Simulation summary

Within HSE06, an interstitial Ta atom in B-Nb2O5 (μ_i = μ_i(pure element) for every species) (remark: a lower state may be missing; the guest may have taken a host atom's site; a hybrid suits this metal reservoir poorly; not checked against measurements) is found to have a defect formation energy of the +3 charge state for E_F at the valence band edge of -11.66 eV and a defect formation energy of the +2 charge state for E_F at the valence band edge of -8.13 eV. Within HSE06, a Re atom occupying a Zr lattice site in polar orthorhombic ZrO2 (μ_i = μ_i(pure element) for every species) (remark: a hybrid suits this metal reservoir poorly; not checked against measurements) is found to have a defect formation energy of the -1 charge state for E_F at the valence band edge of 11.97 eV and a defect formation energy of the -3 charge state for E_F at the valence band edge of 21.41 eV.